When VRuCoSi3 [R3m] (+2% (0001) biaxial strain, out-of-plane dimension fixed) is calculated with DFT-r2SCAN, the mean distance to the nearest neighbour is 2.357 Å, the shortest distance from Si to its first shell of neighbours is 2.269 Å and the longest distance from Si to its first shell of neighbours is 2.787 Å.
We ran DFT-r2SCAN on Cu5Ag [F-43m] and found that its volume is 12.8 Å³ per atom.
We ran HSE12 on Zn2RuGa3 [R-3m] and found that its theoretical band gap is 0.00 eV.
When PbBrI [R-3m] is calculated with HISS, the theoretical band gap is 3.02 eV.
When InGa3AsBi3 [Amm2] is calculated with MACE-MPA-0 (machine-learned potential), the shear modulus (Hill average) is 16.49 GPa, the Young's modulus (Hill average) is 43.77 GPa, the Poisson's ratio (Hill average) is 0.327, the longitudinal speed of sound in a polycrystal is 3.103 km/s, the transverse speed of sound in a polycrystal is 1.573 km/s and the elastic Debye temperature is 165.4 K.
When ScSbO4 [P21/c] is calculated with HSE12, the theoretical band gap is 4.53 eV.
We ran DFT (LDA) on NiAs-type aluminum phosphide [P63/mmc] (external pressure of 8 GPa) and found that its density of states within about 0.2 eV of the Fermi level is 0.170 states/eV per atom and its mean Fermi velocity is 5.955 10⁵ m/s.
When MoN2 [P-6m2] (at 8 GPa) is calculated with DFT-HSE06, the theoretical band gap is 1.35 eV.